When W(CH₃)₆* dissociation to W(CH₂)(CH₃)₅* + H* over H-precovered (7.2 nm⁻²), Si-terminated tetragonal WSi₂(112) (cell cross-section 1.24 nm^2) is calculated with RPBE//rev-vdW-DF2 (remark: only an estimate, as no saddle converged; the reactant is unbound in this method, so this means little), the barrier height from the adsorbed reactant to the transition state is 0.81 eV.
We ran rev-vdW-DF2 on the splitting of adsorbed IrF into iridium and fluorine adatoms on the (111) face of iridium already covered with 23.3 boron atoms per square nanometer (cell cross-section 1.03 nm^2) (remark: this method missed its lab check on clean surfaces' barriers; the surface itself rearranges; the search may have missed a lower arrangement of the layer) and found that its barrier height from the adsorbed reactant to the transition state is 0.92 eV, its reverse barrier referenced to the products adsorbed separately is 1.96 eV and its change in apparent activation energy relative to the clean surface, both measured from the gas phase is -1.72 eV.
When the reaction Al(Me-amd)I2* → Al(Me-amd)I* + I* on Al/Cu-terminated η2-CuAl(001) (axes b < c < a) (Me-amd: N,N'-dimethylacetamidinate) is calculated with rev-vdW-DF2 (remark: this method missed its lab check), the barrier height from the adsorbed reactant to the transition state is 0.14 eV and the E_TS relative to the gas-phase reactant is -2.60 eV.
We ran RPBE//rev-vdW-DF2 on the reaction Ti(CH3CH(CH3)O)4* → Ti(CH3CH(CH2)O)(CH3CH(CH3)O)3* + H* on Si/Ti-terminated C54-TiSi2(131) (axes a < b < c) and found that its barrier height from the adsorbed reactant to the transition state is 1.80 eV and its E_TS relative to the gas-phase reactant is 0.75 eV.